Calculated properties

| Compound | Space group | Functional | Remark | C11 [GPa] | C12 [GPa] | C13 [GPa] | C33 [GPa] | C44 [GPa] |
|---|---|---|---|---|---|---|---|---|
| delafossite CuAlO2 | R-3m | rigid-ion Morse (force field) | - | 288.9 | 107.0 | 52.28 | 778.8 | -28.58 |
| TiMoCu2 | P4mm | PBEsol | doubtful: the cell is unstable against strain in DFT | 148.6 | 240.5 | 132.1 | 290.3 | 59.98 |